Crystal, Symmetry, Theory, Result
GaAlSe3, R3c, DFT-PBEsol, second-order elastic constant C44 24.68 GPa; highest phonon frequency at q = 0 for the cell used in the calculation 306.2 cm-1
Al3In2P4As, R3m, PET-OMat-S+D3(BJ) (machine-learned potential), second-order elastic constant C44 32.65 GPa; polycrystalline Poisson's ratio ν (Hill average) 0.289; empirically estimated Vickers hardness 5.563 GPa; polycrystalline P-wave velocity 5.774 km s⁻¹; polycrystalline shear wave velocity 3.148 km s⁻¹; Debye temperature derived from elastic moduli 368.9 K
CuCo, P-6m2, MACE-MPA-0 (machine-learned potential), second-order elastic constant C44 46.98 GPa
Ta3Nb2C5, R-3m, PET-MAD-S 1.6 (machine-learned potential), second-order elastic constant C44 192.1 GPa
wurtzite aluminium arsenide, -, PET-MAD-S 1.6 (machine-learned potential), second-order elastic constant C44 31.80 GPa
CuCo2, I4/mmm, MEAM (force field), second-order elastic constant C44 79.24 GPa; polycrystalline Poisson's ratio ν (Hill average) 0.318; polycrystalline P-wave velocity 5.643 km s⁻¹; polycrystalline shear wave velocity 2.917 km s⁻¹; Debye temperature derived from elastic moduli 431.6 K
In3NPAs, P3m1, PET-MAD-S 1.6 (machine-learned potential), second-order elastic constant C44 26.62 GPa; polycrystalline Poisson's ratio ν (Hill average) 0.319; empirically estimated Vickers hardness 4.619 GPa; polycrystalline P-wave velocity 4.527 km s⁻¹; polycrystalline shear wave velocity 2.333 km s⁻¹; Debye temperature derived from elastic moduli 274.0 K
InAlGaScO6, R3, DFT-r2SCAN, second-order elastic constant C44 90.72 GPa; highest phonon frequency at q = 0 for the cell used in the calculation 684.4 cm-1; polycrystalline Poisson's ratio ν (Hill average) 0.299; polycrystalline P-wave velocity 7.806 km s⁻¹; polycrystalline shear wave velocity 4.182 km s⁻¹; Debye temperature derived from elastic moduli 633.5 K
Ga5Sb4As, I-4, PET-OMat-S+D3(BJ) (machine-learned potential), second-order elastic constant C44 40.83 GPa; highest phonon frequency at q = 0 for the cell used in the calculation 244.9 cm-1; polycrystalline Poisson's ratio ν (Hill average) 0.256; empirically estimated Vickers hardness 4.686 GPa; polycrystalline P-wave velocity 4.150 km s⁻¹; polycrystalline shear wave velocity 2.377 km s⁻¹
Hg5Se4Te, I-4m2, MACE-MPA-0 (machine-learned potential), second-order elastic constant C44 21.18 GPa; polycrystalline Poisson's ratio ν (Hill average) 0.342; polycrystalline P-wave velocity 2.775 km s⁻¹; polycrystalline shear wave velocity 1.359 km s⁻¹; Debye temperature derived from elastic moduli 142.8 K
AgCaP, P-62m, SevenNet-0 (machine-learned potential), second-order elastic constant C44 20.67 GPa; polycrystalline Poisson's ratio ν (Hill average) 0.346; polycrystalline P-wave velocity 4.504 km s⁻¹; polycrystalline shear wave velocity 2.184 km s⁻¹; Debye temperature derived from elastic moduli 268.0 K
Au3SbS3, R3c, SevenNet-l3i5 (machine-learned potential), second-order elastic constant C44 13.78 GPa; highest phonon frequency at q = 0 for the cell used in the calculation 320.9 cm-1; polycrystalline Poisson's ratio ν (Hill average) 0.286; polycrystalline P-wave velocity 2.048 km s⁻¹; polycrystalline shear wave velocity 1.121 km s⁻¹; Debye temperature derived from elastic moduli 129.2 K